TiTaNbCo9 (P4mm), (100)-plane biaxial strain: +1.6%, cell clamped out of plane / GGA-PBE / electronic density of states near the Fermi level (within about 0.4 eV) 1.252 states/eV per atom / half-trace of the in-plane stress tensor (compression negative) 7.707 GPa
Fe3Co3S8 (R-3m), (0001)-plane biaxial strain: +3%, cell clamped out of plane / GGA-PBE (remark: doubtful) / electronic density of states near the Fermi level (within about 0.4 eV) 0.915 states/eV per atom / spin polarisation near the Fermi level -22.18 % / largest local spin magnetic moment μ_spin 1.766 μB / ΔE vs. the undeformed cell 18.27 meV atom⁻¹ / half-trace of the in-plane stress tensor (compression negative) 6.183 GPa
SnGe2Sb2Se6 (R3m) / r2SCAN+rVV10 (remark: doubtful: the average over energy may be far from the value at the Fermi level itself, and can even change the other way) / electronic density of states near the Fermi level (within about 0.4 eV) 0.157 states/eV per atom
NaSnS2 (R-3m) / GGA-PBE / electronic density of states near the Fermi level (within about 0.4 eV) 0.442 states/eV per atom
Ti4CoAl7 (Imm2), -1.5% biaxial strain in the (001) plane / AM05 / electronic density of states near the Fermi level (within about 0.4 eV) 0.582 states/eV per atom / ΔE vs. the undeformed cell 5.151 meV atom⁻¹ / half-trace of the in-plane stress tensor (compression negative) -3.889 GPa
FeCoNi2 (Pmm2), +2.4% biaxial strain in the (010) plane / WC / electronic density of states near the Fermi level (within about 0.4 eV) 0.836 states/eV per atom / spin polarisation near the Fermi level -53.15 % / largest local spin magnetic moment μ_spin 2.855 μB
Au2Ni2Pd2InGe (P3m1), at 6 gigapascals / GGA-PBEsol (remark: doubtful) / electronic density of states near the Fermi level (within about 0.4 eV) 0.751 states/eV per atom
ordered W0.375Mo0.625N (P-6m2) / DFT-LDA / electronic density of states near the Fermi level (within about 0.4 eV) 0.398 states/eV per atom
Mn3InC (Pm-3m), non-spin-polarized / GGA-PBE / electronic density of states near the Fermi level (within about 0.4 eV) 1.623 states/eV per atom
HfTaSi2 (Pmm2), at 2.5 gigapascals / r²SCAN / electronic density of states near the Fermi level (within about 0.4 eV) 0.422 states/eV per atom
PbSiGe2 (P1) / GGA-PBEsol / electronic density of states near the Fermi level (within about 0.4 eV) 0.125 states/eV per atom
CuZnO2 (Ima2) / revPBE / electronic density of states near the Fermi level (within about 0.4 eV) 0.686 states/eV per atom / spin polarisation near the Fermi level -30.05 % / largest local spin magnetic moment μ_spin 0.396 μB
HfTaC2 (P2/m), +1.2% uniaxial strain along [100] / vdW-DF / electronic density of states near the Fermi level (within about 0.4 eV) 0.266 states/eV per atom / ΔE vs. the undeformed cell 2.539 meV atom⁻¹ / uniaxial stress (tension positive) 5.450 GPa
SnZrGe2Se8 (Pmm2) / PBE+D3(BJ) / electronic density of states near the Fermi level (within about 0.4 eV) 0.451 states/eV per atom
Cu2As2O7 (C2) / GGA-PBE (remark: not the ground state) / electronic density of states near the Fermi level (within about 0.4 eV) 0.161 states/eV per atom / spin polarisation near the Fermi level -0.35 % / largest local spin magnetic moment μ_spin 0.587 μB
Ta3WS8 (Cmmm) / rSCAN / electronic density of states near the Fermi level (within about 0.4 eV) 0.510 states/eV per atom
Fe (I4/mmm) / r²SCAN / electronic density of states near the Fermi level (within about 0.4 eV) 1.064 states/eV per atom / largest local spin magnetic moment μ_spin 2.399 μB; vs measured: Fe (γ (fcc)): ordered moment = 0.7 μB (for Fe, precipitates in fcc copper, 1.5-4.6 K, neutron diffraction)
Nb3V3S8 (Pm), (100)-plane biaxial strain: +2.4%, cell clamped out of plane / WC / electronic density of states near the Fermi level (within about 0.4 eV) 0.532 states/eV per atom
Sc5Sn3 (P6_3/mcm) / LDA (VWN) / electronic density of states near the Fermi level (within about 0.4 eV) 0.787 states/eV per atom
TiNiIn (Amm2), using the TiNiAl cell parameters / DFT-LDA / electronic density of states near the Fermi level (within about 0.4 eV) 0.945 states/eV per atom / spin polarisation near the Fermi level 4.05 % / largest local spin magnetic moment μ_spin 0.420 μB
HfZr2GeSe8 (Pmm2) / GGA-PBE / electronic density of states near the Fermi level (within about 0.4 eV) 0.213 states/eV per atom
VTaGe4 (Pmc21), +2% uniaxial strain along [001] / DFT-LDA / electronic density of states near the Fermi level (within about 0.4 eV) 0.579 states/eV per atom
Y4Al4Ge3Si (Amm2), +3% biaxial strain in the (001) plane, other dimensions held / GGA-PBEsol / electronic density of states near the Fermi level (within about 0.4 eV) 0.327 states/eV per atom / ΔE vs. the undeformed cell 21.56 meV atom⁻¹ / half-trace of the in-plane stress tensor (compression negative) 5.559 GPa
VSn4S9Se (P3m1), -1.2% isotropic strain within the (0001) plane / GGA-PBEsol / electronic density of states near the Fermi level (within about 0.4 eV) 0.177 states/eV per atom / spin polarisation near the Fermi level 75.41 % / largest local spin magnetic moment μ_spin 1.155 μB